{"compound": "Ru(0001) with a quarter monolayer of atomic oxygen adsorbed at hcp hollows in a (2×2) arrangement", "system": "C atom (bonded to 3 H and N; one of 4 alike) of intact adsorbed Mo(NtBu)2(NMe2)2, areal coverage of 0.57 per square nanometer", "method": "RPBE ΔSCF on r2SCAN+rVV10 geometries", "remark": "not checked against measurements", "core-level C 1s binding-energy shift (relative to C bonded to 3 H and N in gaseous Mo(NtBu)2(NMe2)2, after adding the adsorbate-free surface's work function) [eV]": -0.90}